Calculated properties

## triclinic LiTiO₅P
r2SCAN + SOC results
valence-band spin splitting: 0.00 meV
VB spin-splitting coefficient α: 0.00 eV Å
CB spin splitting: 0.00 meV
spin-splitting strength α in the conduction band: 0.00 eV Å

## C₂₁H₁₅FO₂ in P2₁, No. 4
r2SCAN + SOC results
valence-band spin splitting: 1 meV
CB spin splitting: 0.00 meV

## Al₂P₂Se₆ in R3, No. 146
r2SCAN + SOC results
valence-band spin splitting: 52 meV
CB spin splitting: 0.00 meV
spin-splitting strength α in the conduction band: 0.18 eV Å

## TaTlRb₂S₄ in I4̄, No. 82
r2SCAN + SOC results
valence-band spin splitting: 3 meV
CB spin splitting: 0.00 meV